Simulation summary

DFT-PBEsol run on IrTaO4 [I41md] (remark: doubtful) finished: static dielectric constant ε0 = 22.4
DFT-PBEsol run on Zn5SSe2Te2 [I4mm] finished: volume = 20.9 Å3/atom
DFT-PBEsol run on CsYTe2 [R3m] finished: computed VBM–CBM gap = 1.22 eV
r2SCAN+rVV10 run on Mg4SSe3 [Amm2] finished: formation energy per atom = -1.50 eV/atom
SCAN run on bcc V, started as R-3m finished: computed VBM–CBM gap = 0.00 eV [observed: band gap 0 eV (a metal, no gap)]
PET-OMAD-S (machine-learned potential) run on La2AsS [P4/mmm] (remark: without LO-TO splitting) finished: ω_max(Γ) = 193 cm^-1
DFT-PBEsol run on Al2B4N5Sb [R3] finished: static dielectric constant ε0 = 11.2
hybrid DFT (HSE06) run on Pt9Al2Ga [P-3m1] finished: volume = 14.7 Å3/atom